DFT results

Compound, Case, Functional, ⟨d⟩ of the stretching bonds [Å]
α-cristobalite SiO2(101) slab bearing 4.9 single silanols (≡Si-OH) per square nanometer of surface, "band of the O-H stretch of OH bonded to Hf and Si (one mode per cell) at the reacting site before the step O-HfCl(OH)2* + H2O → O-Hf(OH)3* + HCl (earlier: HfCl4 binds at O-H and loses Cl as HCl, then H2O replaces the grafted group's Cl with OH, releasing HCl (twice)), lateral cell size 1.6 nm²", DFT (PBEsol), 0.983